tetragonal LaPt2Si2 (space group P4/nmm), r²SCAN geometry by r2SCAN + Boltzmann transport with a constant mean free path (remark: not checked against measurements) -> three-axis-averaged transverse orbital Δρ/ρ(0) at Bℓ = 100 T nm (ℓ the mean free path) 2.5 %, three-axis-averaged transverse orbital Δρ/ρ(0) at Bℓ = 1000 T nm (ℓ the mean free path) 60 %, orbital LMR at B × MFP = 100 T nm (mean of three axes) 0.97 %, orbital LMR at B × MFP = 1000 T nm (mean of three axes) 16 %
NiSi2 (space group Fm-3m), r2SCAN structure by LAK + Boltzmann transport with a constant mean free path (remark: not checked against measurements) -> three-axis-averaged transverse orbital Δρ/ρ(0) at Bℓ = 100 T nm (ℓ the mean free path) 1.1 %, three-axis-averaged transverse orbital Δρ/ρ(0) at Bℓ = 1000 T nm (ℓ the mean free path) 35 %, orbital LMR at B × MFP = 100 T nm (mean of three axes) 0.62 %, orbital LMR at B × MFP = 1000 T nm (mean of three axes) 11 %